formula & space group & system & theory & remark & energy of formation [eV] \\
\hline
SrPdZnGa & R3m & neutral Pd-on-Ga antisite, 32-atom cell, from the pure elements & HSE06 hybrid DFT & doubtful: it includes the strain energy of another functional's geometry & -0.3 \\
SnGe13 & Cm, monoclinic & neutral missing germanium atom (v_Ge) (site 8 of 13), Ge-rich limit, 42-atom supercell & r2SCAN meta-GGA & doubtful & 2.7 \\
In3RhCa2 & P63/mmc, hexagonal & neutral missing calcium atom (v_Ca), 36-atom cell, chemical potentials of the pure elements & r2SCAN+SOC & doubtful: it includes the strain energy of another functional's geometry & 2.2 \\
GaNi14V & P4/mmm, tetragonal & neutral hydrogen interstitial defect (H_i), 32-atom cell, chemical potentials of the pure elements & DFT (PBEsol) & - & -0.2 \\
In2S2Se & - & neutral missing sulfur atom (v_S) in a sheet, 35-atom cell, chemical potentials of the pure elements & DFT (PBEsol) & - & 1.6 \\
Ni3PtSi5 & P3m1, trigonal & neutral missing nickel atom (v_Ni) (next to 4 Si), 36-atom cell, chemical potentials of the pure elements & r2SCAN+rVV10 & - & 0.6 \\
Al6As5Sb & Pmm2, orthorhombic & neutral arsenic-on-antimony antisite (As_Sb), 48-atom cell, chemical potentials of the pure elements & DFT-LDA & doubtful: it includes the strain energy of another functional's geometry & -0.6 \\
La5B2N4O2 & P-1, triclinic & neutral missing oxygen atom (v_O), 26-atom cell, chemical potentials of the pure elements & r2SCAN meta-GGA & - & 6.6 \\
triple perovskite Ta2CoBa3O9 & - & neutral missing oxygen atom (v_O) (next to 2 Ta), 30-atom cell, chemical potentials of the pure elements & DFT (PBEsol) & - & 5.8 \\
Pb2LuSbO6 & C2/m, monoclinic & neutral interstitial oxygen (O_i), 30-atom cell, chemical potentials of the pure elements & r2SCAN+rVV10 & doubtful: it includes the strain energy of another functional's geometry & 2.7 \\
VPd2NiGe2 & P-4m2 & neutral Pd-on-V antisite, 24-atom cell, from the pure elements & PET-OMat-S (machine-learned potential) & - & -1.1 \\
La6As2P3Se & P-1, triclinic & neutral arsenic-on-phosphorus antisite (As_P) (site 2 of 2), 36-atom cell, chemical potentials of the pure elements & DFT (PBEsol) & - & 0.1 \\